DFT results

Formula  Symmetry  Functional  Result
Ti4Nb2Mn6Sn  R-3m  r²SCAN  magnetic moment 0.18 μB/atom
orthorhombic Na4Li7Cu3SnTe9  C222_1, No. 20  HSEsol  density 4.60 g/cm³; energy above competing phases 56 meV/atom